Computed values

We ran PBEsol on a neutral O interstitial in B-Ta2O5 in C2/c (28-atom cell, Ta-rich) and found that its defect formation energy is 5.59 eV.
When Va_Hg^× (site 2 of 2) in Hg4GaVO8 in F222, no. 22 (28-atom simulation cell, with respect to the elemental phases) is calculated with PBEsol, the defect formation energy is 3.12 eV.